Compound, Symmetry, System, Method, Result
monoclinic Sr₅O₄, C2/m, -, r2SCAN+rVV10, surface energy of the lowest termination of the easiest face 0.36 J/m²; work function of the lowest termination of the easiest face 1.91 eV
hexagonal BaAlSi, P6₃/mmc, -, DFT (r2SCAN), surface energy of the lowest termination of the easiest face 0.65 J/m²
monoclinic BaSr₂La₉Cu₆N₁₂, C2/m, -, DFT (r2SCAN), surface energy of the lowest termination of the easiest face 0.51 J/m²; work function of the lowest termination of the easiest face 1.54 eV
cubic Sc₃HfN₃, Pm3̄m, -, DFT (r2SCAN), surface energy of the lowest termination of the easiest face 1.36 J/m²; work function of the lowest termination of the easiest face 3.33 eV
monoclinic Sc₅C₂O₃, C2/m, -, DFT (r2SCAN), surface energy of the lowest termination of the easiest face 1.30 J/m²; work function of the lowest termination of the easiest face 2.19 eV
tetragonal La₃Ni₂B₂N₃, I4/mmm, -, r2SCAN+rVV10, surface energy of the lowest termination of the easiest face 1.07 J/m²
tetragonal LaRuSi, P4/nmm, -, DFT (r2SCAN), surface energy of the lowest termination of the easiest face 0.42 J/m²; work function of the lowest termination of the easiest face 2.32 eV
orthorhombic CsZr₈Ga₂Si₄As₂, Cmmm, -, DFT (r2SCAN), surface energy of the lowest termination of the easiest face 0.23 J/m²; work function of the lowest termination of the easiest face 1.94 eV
rhombohedral RbY₂Th₆Al₁₄Te₂, R3̄m, -, DFT (r2SCAN), surface energy of the lowest termination of the easiest face 0.42 J/m²; work function of the lowest termination of the easiest face 1.14 eV
orthorhombic Ac₂GaN₂, Cmcm, -, DFT (r2SCAN), surface energy of the lowest termination of the easiest face 0.61 J/m²; work function of the lowest termination of the easiest face 1.61 eV
monoclinic Cs₂Na₁₀Pt₁₃Cu₁₀, C2/m, -, DFT (r2SCAN), surface energy of the lowest termination of the easiest face 0.02 J/m²; work function of the lowest termination of the easiest face 1.15 eV
monoclinic KNa₄Pt₇Cu₃, C2/m, -, DFT (r2SCAN), surface energy of the lowest termination of the easiest face 0.34 J/m²
tetragonal CsMg₂Rh₈Ge₂As₃, P4/mmm, -, DFT (r2SCAN), surface energy of the lowest termination of the easiest face 0.32 J/m²; work function of the lowest termination of the easiest face 1.16 eV
orthorhombic BaTiW₂₉Al₄Ge₂B₃₂, Cmmm, -, DFT (r2SCAN), surface energy of the lowest termination of the easiest face 0.61 J/m²; work function of the lowest termination of the easiest face 1.44 eV
cubic Y₈ON₇, Fm3̄m, -, DFT (r2SCAN), surface energy of the lowest termination of the easiest face 1.14 J/m²; work function of the lowest termination of the easiest face 1.65 eV
CsSc2S3, P-3m1, -, DFT (r2SCAN), surface energy of the lowest termination of the easiest face 0.35 J/m²; work function of the lowest termination of the easiest face 1.98 eV
BaSc2OTe2, P4/mmm, -, DFT (r2SCAN), surface energy of the lowest termination of the easiest face 0.47 J/m²; work function of the lowest termination of the easiest face 2.39 eV
tetragonal BaAc₉Ge₂S₈, P4/nmm, -, DFT (r2SCAN), surface energy of the lowest termination of the easiest face 0.35 J/m²; work function of the lowest termination of the easiest face 1.33 eV
monoclinic Sr₄Hf₅N₉, P2₁/m, -, DFT (r2SCAN), surface energy of the lowest termination of the easiest face 0.87 J/m²
NH4Mo5S10·2NH3, Pm, -, r2SCAN+rVV10, surface energy of the lowest termination of the easiest face 0.13 J/m²; work function of the lowest termination of the easiest face 1.97 eV
Hf3PtB4, P-6m2, element: Pt, DFT (r2SCAN), surface energy of the lowest termination of the easiest face 1.79 J/m²; work function of the lowest termination of the easiest face 4.10 eV; share of Pt in the easiest face as seen from above 47 %
orthorhombic Mn₅AlB₄, Pmmm, element: Al, DFT (r2SCAN), surface energy of the lowest termination of the easiest face 1.83 J/m²
rhombohedral Sc₂ON, R3̄m, -, DFT (r2SCAN), surface energy of the lowest termination of the easiest face 1.39 J/m²
hexagonal Hf₃Al₃C₅, P6₃/mmc, -, DFT (r2SCAN), surface energy of the lowest termination of the easiest face 1.52 J/m²; work function of the lowest termination of the easiest face 4.25 eV